Computed values

When KPdF3 [Pm-3m] is calculated with Exact exchange alone, on PBE+U's orbitals, the first-neighbor spin coupling at the exact-exchange-only level (positive for AFM) is -31.24 meV.
When cubic perovskite RbPdF3 is calculated with Exact exchange alone, on PBE+U's orbitals, the first-neighbor spin coupling at the exact-exchange-only level (positive for AFM) is -32.17 meV.